{"formula": "Mo3B2", "sg": "No. 127", "xc": "HSE03", "density of electronic states g(E) within roughly 0.4 eV on either side of the Fermi level [states/eV per atom]": 0.417}
{"formula": "Hf2O", "sg": "No. 58", "case": "(010) slab, slab thickness = 8.5 Å", "xc": "N12-SX", "density of electronic states g(E) within roughly 0.2 eV on either side of the Fermi level [states/eV per atom]": 0.578}